Computed values

## ordered NbRhAs$_{0.5}$P$_{0.5}$ (P2$_1$/m, no. 11)
r2SCAN results
P–neighbour distance averaged over the 9 closest atoms: 2.553 Å
As–neighbour distance averaged over the 9 closest atoms: 2.617 Å